Computed values

r2SCAN+rVV10 gives a short-circuited Pt(111)/wurtzite AlN(0001)/Pt(111) capacitor (8 cation planes thick, fcc Pt strained to fit the film, abrupt single-domain model, with 1/3 N removed and 1/3 O added for each outermost cation at its top interface, polarized away from the top interface, planes counted from the interface that the polarization points away from) (remark: not checked against measurements; an electrode reconstructed) an out-of-plane polar cation–anion displacement in cation layer 8 of 0.63 Å.